Computed values

Compound  Space group  Theory  Number of 5p electrons per cesium atom in filled states  Normalized first moment of the occupied Cs 5p projected density of states about the VBM [eV]  Number of 5d electrons per iridium atom in filled states  Normalized first moment of the occupied Ir 5d projected density of states about the VBM [eV]  Number of 1s electrons per hydrogen atom in filled states  Normalized first moment of the occupied H 1s projected density of states about the VBM [eV]
Cs$_3$Ir$_2$H$_9$  P6$_3$/mmc, hexagonal  DFT-r2SCAN  6.0  -8.24  8.1  -1.83  1.2  -3.31